DFT results

Within r²SCAN, a defect pair of an Al-on-Hf substitution and a Ta-on-Hf substitution in m-HfO<sub>2</sub> (ground-state structure at each charge state q) (remark: the pair may not be bound; the supercell may bias an open shell's anisotropy; not checked against measurements) is found to have a slope of the formation energy with tensile biaxial strain in the (001) plane (charge -2, Fermi level at the valence band top) of 127 meV/% and a slope of the formation energy with tensile strain under uniaxial stress along [100] (charge -2, Fermi level at the valence band top) of -85 meV/%.